{"formula": "strontium pyrophosphate", "sg": "C2/m, No. 12", "case": "applied [001]–[010] shear of +3.38%", "xc": "r²SCAN", "average nearest-neighbor distance [Å]": 1.698, "shortest P–neighbor distance in the first coordination shell [Å]": 1.517, "longest center-to-vertex distance in the P coordination polyhedron [Å]": 1.607}
{"formula": "CoRu3Ni4", "sg": "P4/mmm, No. 123", "case": "cell parameters taken from CoPt3Ni4", "xc": "PBEsol", "average nearest-neighbor distance [Å]": 2.552, "average distance from the Ru site to its 12 nearest neighbors [Å]": 2.610}
{"formula": "RbNaMg2As2", "sg": "P4mm", "case": "on the lattice of KNaMg2As2", "xc": "r²SCAN", "average nearest-neighbor distance [Å]": 2.881, "average distance from the Rb site to its 13 nearest neighbors [Å]": 3.575}
{"formula": "Ag4AuSn", "sg": "C2, No. 5", "case": "-3.6% [001] uniaxial strain, lateral dimensions fixed", "xc": "r²SCAN", "average nearest-neighbor distance [Å]": 2.835, "shortest Ag–neighbor distance in the first coordination shell [Å]": 2.834, "longest center-to-vertex distance in the Ag coordination polyhedron [Å]": 3.006}